Within r2SCAN+rVV10, the (001) surface plane of η-AuSn4 in Ccce (13.1 Å film) is found to have a WF of 4.4 eV.
The (010) surface plane of intermetallic LiBi2 in Cmcm (15.3 Å film) was studied in GGA-PBEsol, where its WF equals 3.9 eV.
Within GGA-PBEsol, a neutral nitrogen vacancy defect (VN) (next to 3 Hf and 1 Zr) in a sheet of HfZrN2Cl2 (24-atom cell) (remark: doubtful) is found to have a WF of 4.5 eV.
Within PBE+D3, the (111) surface plane of fluorite-type lutetium dihydride in Fm-3m (11.6 Å film) is found to have a WF of 3.1 eV.
Within GGA-PBE, the (111) surface plane of intermetallic Au3Cd in Pm-3m (4.9 Å film) is found to have a WF of 4.6 eV.
Within r²SCAN, the (110) surface of AuLiGa in F-43m (6.4 Å film) is found to have a WF of 3.6 eV.
Within GGA-PBEsol, the (0001) surface plane of dhcp metallic silver (16.3 Å film) (remark: doubtful: the k-mesh, or the interpolation on it, may be too coarse) is found to have a WF of 4.7 eV. As measured, Ag (Fm-3m) has a work function of 4.5 eV (approximate value).
Within GGA-PBE, a (001) surface slab of intermetallic Hf2Au (about 12 Å thick) is found to have a WF of 4.1 eV.